Calculated properties

At the r2SCAN+U shifted to the HSE06 gap level, FeO7RbSe2 (space group R-3m) shows a static refractive index n(0) of 1.79, a high-frequency relative permittivity of 3.22, an index of refraction n for 589 nm light of 1.84, a static electronic birefringence of 0.112, a birefringence Δn at 589 nm of 0.131 and an Abbe number Vd of 22.
According to r²SCAN, AsAuCa (space group P63/mmc) has a mean atoms-in-molecules (AIM) basin volume for Ca of 13.9 Å³, a mean atoms-in-molecules (AIM) basin volume for Au of 27.0 Å³ and a mean atoms-in-molecules (AIM) basin volume for As of 26.2 Å³.
At the r²SCAN level, FeSiZr2 (space group Amm2) shows a bare plasma frequency ωpl of 2.08 eV, an rms Fermi velocity ⟨v_F²⟩^(1/2) of 2.35 ×10⁵ m/s, a ρ0λ product of 28.7 ×10⁻¹⁶ Ω m², a minimum unscreened plasma frequency of 1.31 eV, a maximum plasma frequency of 2.64 eV and a product of bulk resistivity and mean free path (ρ0λ) along the optimal axis of 18.6 ×10⁻¹⁶ Ω m².
According to r²SCAN, Nb14TiZr (space group Cmmm) has a bare plasma frequency ωpl of 5.92 eV, an rms Fermi velocity ⟨v_F²⟩^(1/2) of 4.08 ×10⁵ m/s, a ρ0λ product of 6.36 ×10⁻¹⁶ Ω m², a minimum unscreened plasma frequency of 5.16 eV, a maximum plasma frequency of 6.95 eV and a product of bulk resistivity and mean free path (ρ0λ) along the optimal axis of 4.62 ×10⁻¹⁶ Ω m².
According to r²SCAN, GaIr2Mg3 (space group Fd-3m) has a size of the Ga NMR quadrupolar coupling CQ of 20.8 MHz and a maximum gallium nuclear quadrupole resonance (NQR) frequency of 10.4 MHz.
According to r²SCAN, HfIn2Sc (space group Cmmm) has a size of the Hf NMR quadrupolar coupling CQ of 1046 MHz, a maximum hafnium nuclear quadrupole resonance (NQR) frequency of 212 MHz, an electric field gradient Vzz at In of -14.1 ×10²¹ V/m², an In quadrupolar asymmetry parameter ηQ of 0.07, a size of the In NMR quadrupolar coupling CQ of 264 MHz and a maximum indium nuclear quadrupole resonance (NQR) frequency of 43.9 MHz.
According to r²SCAN, Au3Ca2CuSn4 (space group P-4m2) has a bare plasma frequency ωpl of 5.33 eV, an rms Fermi velocity ⟨v_F²⟩^(1/2) of 8.38 ×10⁵ m/s, a ρ0λ product of 15.0 ×10⁻¹⁶ Ω m², a minimum unscreened plasma frequency of 5.14 eV, a maximum plasma frequency of 5.42 eV and a product of bulk resistivity and mean free path (ρ0λ) along the optimal axis of 14.1 ×10⁻¹⁶ Ω m².
At the r²SCAN level, FeGaRh2 (space group Fm-3m) shows a 450 nm reflectance of 59 %, a 550 nm reflectance of 54 %, a 633 nm reflectance of 53 % and a 650 nm reflectance of 52 %.
According to r2SCAN+rVV10, Br2ClCsCu2 (space group Cmcm) has a size of the Cu NMR quadrupolar coupling CQ of 10.7 MHz, a maximum copper nuclear quadrupole resonance (NQR) frequency of 5.53 MHz, an electric field gradient Vzz at Br of 15.8 ×10²¹ V/m², a Br quadrupolar asymmetry parameter ηQ of 0.82, a size of the Br NMR quadrupolar coupling CQ of 118 MHz and a maximum bromine nuclear quadrupole resonance (NQR) frequency of 65.1 MHz.
At the r²SCAN level, Ni3SiW2 Laves phase shows a calculated energy band gap of 0.00 eV.
According to r²SCAN, F4KSr (space group I41/amd) has a 450 nm reflectance of 26 %, a 550 nm reflectance of 29 %, a 633 nm reflectance of 29 % and a 650 nm reflectance of 29 %.
According to r²SCAN, MgPd2In (space group P4/mmm) has a PDOS(EF) of palladium 4d orbitals per eV per atom of Pd of 0.21, a PDOS(EF) of indium 5s orbitals per eV per atom of In of 0.089 and a PDOS(EF) of indium 5p orbitals per eV per atom of In of 0.45.
According to r2SCAN+rVV10, Te2V (space group R3m) has a bare plasma frequency ωpl of 0.41 eV, an rms Fermi velocity ⟨v_F²⟩^(1/2) of 1.38 ×10⁵ m/s, a ρ0λ product of 437 ×10⁻¹⁶ Ω m², a minimum unscreened plasma frequency of 0.37 eV, a maximum plasma frequency of 0.50 eV and a product of bulk resistivity and mean free path (ρ0λ) along the optimal axis of 374 ×10⁻¹⁶ Ω m².
According to r2SCAN+rVV10 shifted to the HSE06 gap, C16H11F3N2O3 (space group P-1) has a static refractive index n(0) of 1.81, a high-frequency relative permittivity of 3.29, an index of refraction n for 589 nm light of 1.90, a static electronic birefringence of 0.352, a birefringence Δn at 589 nm of 0.466 and an Abbe number Vd of 9.6.
At the r²SCAN level, IrOSc3 (space group R-3c) shows a bulk modulus of elasticity of 134 GPa.
At the r²SCAN level, Ir4Y3Zr7 (space group C2/m) shows a N(EF) including spin-orbit coupling of 0.83 per eV per atom and a cohesive energy including spin-orbit coupling of 6.12 eV atom⁻¹.